{"formula": "tetragonal CoFeMgNb", "sg": "P4/nmm", "case": "1/1 superlattice", "xc": "r2SCAN", "bulk modulus [GPa]": 179}